Simulation summary

Te in place of As at the interface of AlAs on GaAs(001) (1.56×10¹⁴ per cm²) was studied in DFT-HSE06, where its energy relative to the main interface site (in place of As, in the interior of GaAs) equals -0.02 eV, its energy relative to the main interface site (in place of As, in the third atomic layer of GaAs) equals 0.00 eV, its energy relative to the main interface site (in place of As, in the first atomic layer of GaAs) equals 0.01 eV and its energy relative to the main interface site (in place of As, in the interior of AlAs) equals -0.03 eV.